We ran HSE06 hybrid DFT on the H_i–Mg_Hf pair in HZO (Pc, #7) (ordered mixed crystal) (remark: the host may rearrange around Mg_Hf–H_i(+2); a lower state of Mg_Hf–H_i(+2) may be missing) and found that its net magnetic moment of the defect with charge +2 is 1 μB. We ran HSE06 hybrid DFT on the Ti_Zr–Sc_Zr pair in monoclinic zirconia and found that its net magnetic moment of the defect with charge 0 is 1 μB, its net magnetic moment of the defect with charge -1 is 0 μB and its net magnetic moment of the defect with charge -2 is 1 μB. When the V_N–C_N pair in α-gallium nitride is calculated with HSE06 hybrid DFT, the net magnetic moment of the defect with charge +2 is 0 μB and the net magnetic moment of the defect with charge 0 is 0 μB. We ran HSE06 hybrid DFT on the H_i–Ti_Si pair in 4H-silicon carbide (P6_3mc, #186) and found that its net magnetic moment of the defect with charge +1 is 0 μB and its net magnetic moment of the defect with charge -1 is 0 μB. When the In_Hf–Al_Hf pair in m-hafnium oxide is calculated with HSE06 hybrid DFT (remark: the host may rearrange around Al_Hf–In_Hf(+1); a lower state of Al_Hf–In_Hf(+1) may be missing), the net magnetic moment of the defect with charge +1 is 1 μB. When the Sn_Si–P_Si pair in α-quartz silica (P3_221, #154) is calculated with HSE06 hybrid DFT, the net magnetic moment of the defect with charge 0 is 1 μB. When the S_Si–S_Si pair in silicon-I is calculated with HSE06 hybrid DFT, the net magnetic moment of the defect with charge +2 is 0 μB, the net magnetic moment of the defect with charge +1 is 1 μB and the net magnetic moment of the defect with charge 0 is 0 μB. When the Zr_Al–S_N pair in wurtzite aluminum nitride is calculated with HSE06 hybrid DFT, the net magnetic moment of the defect with charge +2 is 0 μB, the net magnetic moment of the defect with charge +1 is 1 μB, the net magnetic moment of the defect with charge 0 is 2 μB and the net magnetic moment of the defect with charge -1 is 1 μB.